DFT results

## hydroxylated α-cristobalite SiO2(101) with 4.9 single silanols per nm², etch step (*O)2SiF2 + HCl(g) + H2O(g) → (*O)SiClF2 + *OH + H2O(g) (HCl breaking the Si-O back bond, with H2O as the proton's relay; once the site has reacted with 1 HF), lateral cell area of 1.63 nm²
r2SCAN+rVV10 results
remark: this method missed its lab check on barriers; a higher saddle may lie on the way; the saddle covers only a later part of the step; the saddle covers only part of the step
intrinsic activation energy (relative to the adsorbed reactant): 1.01 eV